DFT-HSE06 gives ScZr4Cd in Cmmm (remark: doubtful: it relaxed to a cell whose proportions differ from the given one's by over 8%) a density of states within about 0.2 eV of the Fermi energy of 0.549 states/eV per atom.
DFT-HSE06 predicts that TiZn2Ge in P4/mmm (on the lattice of HfZn2Ge) has a density of states within about 0.2 eV of the Fermi energy of 0.276 states/eV per atom and a mean Fermi velocity ⟨vF⟩ of 7.183 10⁵ m/s.
r2SCAN+rVV10 predicts that InNi2Sn in P4/mmm (on the lattice of PdNi2Sn) has a density of states within about 0.2 eV of the Fermi energy of 0.387 states/eV per atom, a mean Fermi velocity ⟨vF⟩ of 6.737 10⁵ m/s and a highest spin magnetic moment among all atomic sites of 0.000 Bohr magnetons.
r2SCAN+SOC gives ordered PbSi0.25Ge0.75 in P3m1 ((10-10) plane strained biaxially by -1.5%) a density of states within about 0.2 eV of the Fermi energy of 0.146 states/eV per atom.
DFT (LDA) gives Ta5Mo2 in R-3m a density of states within about 0.2 eV of the Fermi energy of 0.977 states/eV per atom.
PBEsol+SOC gives Fe2C (diiron carbide) in I4/mcm a density of states within about 0.2 eV of the Fermi energy of 0.858 states/eV per atom, a highest spin magnetic moment among all atomic sites of 1.830 Bohr magnetons and a maximum on-site orbital magnetic moment (absolute value) of 0.033 Bohr magnetons.
DFT-HSE06 predicts that Ti6PdPb in Pm-3 (remark: doubtful: the average over energy may be far from the value at the Fermi level itself, and can even change the other way) has a density of states within about 0.2 eV of the Fermi energy of 0.268 states/eV per atom.
DFT-r2SCAN gives Au4Si in I-42m (-4.5% uniaxial strain along [110], other dimensions held) a density of states within about 0.2 eV of the Fermi energy of 0.109 states/eV per atom, a strain energy Es of 16.07 meV/atom and a longitudinal stress in uniaxial tension (+) or compression (−) of -7.059 GPa.
DFT-PBEsol gives Ir3Zn in P-6m2 a density of states within about 0.2 eV of the Fermi energy of 0.920 states/eV per atom, a mean Fermi velocity ⟨vF⟩ of 4.153 10⁵ m/s, a polycrystalline shear modulus in the Voigt-Reuss-Hill approximation of 138.1 GPa, an E_VRH of 359.5 GPa, a c11 of 541.7 GPa and a c12 of 180.9 GPa.
PBEsol+D3(BJ) gives Ga3AlP2Bi2 in P3m1 a density of states within about 0.2 eV of the Fermi energy of 0.130 states/eV per atom.
r2SCAN+D3(BJ) gives Li2B in R-3m (on the lattice of Mg2B) a density of states within about 0.2 eV of the Fermi energy of 0.245 states/eV per atom, an intraband plasma frequency ωp (isotropic average) of 4.990 eV, a bare in-plane plasma frequency ωp,ab of 5.645 eV, a Drude plasma energy ħω_p along the c axis of 3.312 eV, a ρ0λ averaged over transport directions of 15.25 10⁻¹⁶ Ω m² and a product of resistivity and electron mean free path in the ab plane of 12.16 10⁻¹⁶ Ω m².
DFT (LDA) predicts that Sc6Sn2O in Fm-3m has a density of states within about 0.2 eV of the Fermi energy of 1.195 states/eV per atom.
DFT-r2SCAN gives La2Sc3P4As in Imm2 ((010) plane strained biaxially by +0.8%) a density of states within about 0.2 eV of the Fermi energy of 0.078 states/eV per atom, a strain energy Es of 1.815 meV/atom and an average in-plane stress (tensile positive) of 1.544 GPa.
DFT-PBEsol predicts that Rh7Ga in Fm-3m ([001] axis strained by +2.4%, remaining dimensions unchanged) has a density of states within about 0.2 eV of the Fermi energy of 1.079 states/eV per atom, a strain energy Es of 9.573 meV/atom and a longitudinal stress in uniaxial tension (+) or compression (−) of 9.041 GPa.
DFT-PBEsol gives V4CrFe in P4/mmm a density of states within about 0.2 eV of the Fermi energy of 0.672 states/eV per atom.
r2SCAN+rVV10 gives CuPt7Ge2 in Cm (remark: doubtful) a density of states within about 0.2 eV of the Fermi energy of 0.474 states/eV per atom.